DFT results

formula	symmetry	case	method	remark	ΔE_f [eV per atom]	measured
Ba4Zr3TaO12	Im-3m	-	MACE-MPA-0 (machine-learned potential)	-	-3.3	-
Ta2ReMoSe8	P3m1	-	vdW-DF-cx	doubtful: it includes the strain energy of another functional's geometry	-0.6	-
Fe2CoPtNi8	Amm2	-	PET-OMat-S (machine-learned potential)	-	-0.1	-
ZnGe4S5	I4/mmm	-	vdW-DF-C09	-	-0.6	-
Sc2GaN3	Immm	-	SCAN	doubtful: it includes the strain energy of another functional's geometry	-1.5	-
perovskite TlMnF3	-	-	PBE	doubtful: it includes the strain energy of another functional's geometry	-2.4	-
ordered HgS0.5Se0.5	P6_3mc	-	PBEsol	doubtful	-0.2	-
Pt3PdGeSi3	Pm	-	LAK	doubtful: it includes the strain energy of another functional's geometry	-0.5	-
CoAl4	I4/m	-	PBEsol	-	-0.2	CoAl4 (phase not stated): formation enthalpy = -38.5 kcal/mol (298 K)
ordered PbSe0.2Te0.8	I4/mmm	-	PBE	doubtful: it includes the strain energy of another functional's geometry	-0.4	-
Sc3YIn2B3N9	P31m	-	PBEsol	-	-0.8	-
Lu2Pd2Pb	P4/mbm	-	PBEsol	-	-0.8	-
ordered Sc0.75Al0.25N	P4/mmm	-	PBE	doubtful: it includes the strain energy of another functional's geometry	-1.9	-
PbBi	P-6m2	-	WC	doubtful: it includes the strain energy of another functional's geometry	0.0	-
LuTaPtZn	P4mm	-	PBEsol	-	-0.4	-
GaAlBi2	P3m1	-	SCAN	doubtful: it includes the strain energy of another functional's geometry	0.0	-
TiWRu2	P4/mmm	-	AM05	-	-0.2	-
ordered PtGe0.125Si0.875	Cm	-	r2SCAN	doubtful: it includes the strain energy of another functional's geometry	-0.7	-
HfMoSi4	Cmme	-	LAK	doubtful: it includes the strain energy of another functional's geometry	-0.2	-
AuGaCl4	Cmmm	-	LDA	doubtful: it includes the strain energy of another functional's geometry	-0.8	-
VNbTe4	-	freestanding sheet	MACE-MPA-0 (machine-learned potential)	-	-0.4	-
In8P6AsSb	Cm	-	PET-MAD-S 1.6 (machine-learned potential)	-	-0.3	-
Na3Ag3P2	Pmmm	-	MACE-MPA-0 (machine-learned potential)	-	0.0	-
SnPtS4	P2/m	-	r2SCAN+D3(BJ)	-	-0.6	-